Formula  System  Method  Remark  Result
amorphous InGaZnO₄ with a low mass density of 5.24 g cm⁻³  O atom (bonded to 1 In and 2 Ga; 3.46 Å from the defect) at interstitial H (charge +1; as a hydroxyl; nearest metals Ga at 2.5 Å, Zn at 2.7 Å, In at 2.9 Å, Ga at 3.0 Å and In at 3.0 Å)  r2SCAN  not checked against measurements; a learned potential made the glass; without the cell's charged background, about 0.2 eV higher per unit of positive charge; with the core hole its sign may differ  ΔEB(O 1s, initial state) with respect to the pristine-film O average 0.29 eV; initial-state O 1s core-level binding energy shift relative to the same atom in the defect-free structure 0.35 eV
Ga₂O₃ in the amorphous phase  O atom (bonded to 2 Ga; to 3 Ga without the defect; 3.13 Å from the defect) at an O vacancy (charge 0; the missing O was bonded to 3 Ga; nearest metals Ga at 1.6 Å, Ga at 1.6 Å, Ga at 1.9 Å, Ga at 3.4 Å and Ga at 3.5 Å)  r2SCAN  not checked against measurements; a learned potential made the glass; with the core hole its sign may differ  ΔEB(O 1s, initial state) with respect to the pristine-film O average -0.67 eV; initial-state O 1s core-level binding energy shift relative to the same atom in the defect-free structure -0.34 eV
amorphous In-Ga-Zn oxide (In:Ga:Zn = 1:1:4)  O atom (bonded to 1 In and 3 Zn; 2.99 Å from the defect) at interstitial H (charge +1; as a hydroxyl; nearest metals In at 2.5 Å, Zn at 2.5 Å, Zn at 2.5 Å, Zn at 2.7 Å and In at 2.8 Å)  r2SCAN  not checked against measurements; a learned potential made the glass; includes a lasting rearrangement of the glass; without the cell's charged background, about 0.2 eV higher per unit of positive charge; with the core hole its sign may differ  ΔEB(O 1s, initial state) with respect to the pristine-film O average -0.06 eV; initial-state O 1s core-level binding energy shift relative to the same atom in the defect-free structure -0.04 eV
amorphous In-Ga mixed oxide with a molar In-to-Ga ratio of 1:1  O atom (bonded to 3 Ga; 3.24 Å from the defect) at an O vacancy holding one H (charge -1; as H on metal; the missing O was bonded to 3 In and 1 Ga; nearest metals Ga at 1.7 Å, In at 1.8 Å, In at 2.5 Å, Ga at 3.6 Å and Ga at 3.7 Å)  r2SCAN  not checked against measurements; a learned potential made the glass; metals trap two of the electrons, and in HSE06 such forms are almost never as stable as charge +1; without the cell's charged background, about 0.2 eV higher per unit of positive charge; with the core hole its sign may differ  ΔEB(O 1s, initial state) with respect to the pristine-film O average -0.19 eV; initial-state O 1s core-level binding energy shift relative to the same atom in the defect-free structure -0.24 eV
amorphous In-Ga-Zn-O (In:Ga:Zn = 3:1:1)  O atom (bonded to 3 In and 1 Ga; 2.42 Å from the defect) at an O vacancy (charge +2; the missing O was bonded to 3 In; nearest metals In at 2.1 Å, In at 2.2 Å, In at 2.3 Å, In at 3.2 Å and In at 3.3 Å)  r2SCAN  not checked against measurements; a learned potential made the glass; without the cell's charged background, about 0.2 eV higher per unit of positive charge; with the core hole its sign may differ  ΔEB(O 1s, initial state) with respect to the pristine-film O average 0.72 eV; initial-state O 1s core-level binding energy shift relative to the same atom in the defect-free structure 0.69 eV
amorphous In-Ga-Zn-O (In:Ga:Zn = 3:1:2)  O atom (bonded to 2 In, 1 Ga and 1 Zn; to 1 In and 3 Zn without the defect; 3.54 Å from the defect) at interstitial H (charge -1; as a hydroxyl; nearest metals Ga at 2.3 Å, In at 2.7 Å, In at 2.7 Å, Zn at 3.1 Å and In at 3.2 Å)  r2SCAN  not checked against measurements; a learned potential made the glass; metals trap two of the electrons, and in HSE06 such forms are almost never as stable as charge +1; includes a lasting rearrangement of the glass; without the cell's charged background, about 0.2 eV higher per unit of positive charge; with the core hole its sign may differ  ΔEB(O 1s, initial state) with respect to the pristine-film O average 0.35 eV; initial-state O 1s core-level binding energy shift relative to the same atom in the defect-free structure 0.48 eV
amorphous In-Zn mixed oxide with a molar In-to-Zn ratio of 1:1  O atom (bonded to 4 In; 2.88 Å from the defect) at an O vacancy holding one H (charge +1; as H on metal; the missing O was bonded to 4 In; nearest metals In at 2.1 Å, In at 2.1 Å, In at 2.4 Å, In at 2.5 Å and In at 3.6 Å)  r2SCAN  not checked against measurements; a learned potential made the glass; without the cell's charged background, about 0.2 eV higher per unit of positive charge; with the core hole its sign may differ  ΔEB(O 1s, initial state) with respect to the pristine-film O average 0.02 eV; initial-state O 1s core-level binding energy shift relative to the same atom in the defect-free structure 0.05 eV
bilayer of a-HfO₂ on top of a-In₃GaZn₂O₈  model's only O atom bonded to two In, one Hf and one Zn in the amorphous In3GaZn2O8 in a stack  PBEsol on HSE06 geometries  atoms' shifts narrowly missed their lab check; one small model of the interface  initial-state XPS shift of the O 1s line relative to its mean position within the amorphous In₃GaZn₂O₈ -0.09 eV
amorphous In-Ga-Zn oxide (In:Ga:Zn = 1:1:2)  O atom (bonded to 2 In and 2 Zn; 3.99 Å from the defect) at interstitial H (charge +1; as a hydroxyl; nearest metals Ga at 2.4 Å, Zn at 2.5 Å, Ga at 3.2 Å, In at 3.3 Å and In at 3.6 Å)  r2SCAN  not checked against measurements; a learned potential made the glass; without the cell's charged background, about 0.2 eV higher per unit of positive charge; with the core hole its sign may differ  ΔEB(O 1s, initial state) with respect to the pristine-film O average -0.04 eV; initial-state O 1s core-level binding energy shift relative to the same atom in the defect-free structure 0.12 eV
amorphous In-Ga-Zn-O (In:Ga:Zn = 1:2:1)  O atom (bonded to 3 Ga and 1 Zn; 2.78 Å from the defect) at an O vacancy (charge +2; the missing O was bonded to 3 Ga; nearest metals Ga at 2.0 Å, Ga at 2.1 Å, Ga at 2.2 Å, Zn at 2.7 Å and Zn at 3.1 Å)  r2SCAN  not checked against measurements; a learned potential made the glass; without the cell's charged background, about 0.2 eV higher per unit of positive charge; with the core hole its sign may differ  ΔEB(O 1s, initial state) with respect to the pristine-film O average -0.19 eV; initial-state O 1s core-level binding energy shift relative to the same atom in the defect-free structure -0.14 eV
amorphous In-Ga-Zn-O (In:Ga:Zn = 2:1:1)  O atom (bonded to 3 In and 1 Zn; 3.38 Å from the defect) at interstitial H (charge -1; as a hydroxyl; nearest metals Zn at 2.5 Å, Ga at 2.8 Å, In at 2.8 Å, In at 3.0 Å and In at 3.0 Å)  r2SCAN  not checked against measurements; a learned potential made the glass; it may ionize in a larger cell; metals trap two of the electrons, and in HSE06 such forms are almost never as stable as charge +1; without the cell's charged background, about 0.2 eV higher per unit of positive charge; with the core hole its sign may differ  ΔEB(O 1s, initial state) with respect to the pristine-film O average -0.19 eV; initial-state O 1s core-level binding energy shift relative to the same atom in the defect-free structure -0.19 eV
amorphous In-Ga-Zn-O (In:Ga:Zn = 4:2:3)  O atom (bonded to 2 In and 2 Zn; 3.28 Å from the defect) at an O vacancy (charge +2; the missing O was bonded to 1 Ga and 2 Zn; nearest metals Zn at 2.0 Å, Ga at 2.1 Å, Zn at 2.3 Å, In at 3.5 Å and Ga at 3.6 Å)  r2SCAN  not checked against measurements; a learned potential made the glass; without the cell's charged background, about 0.2 eV higher per unit of positive charge; with the core hole its sign may differ  ΔEB(O 1s, initial state) with respect to the pristine-film O average -0.11 eV; initial-state O 1s core-level binding energy shift relative to the same atom in the defect-free structure 0.42 eV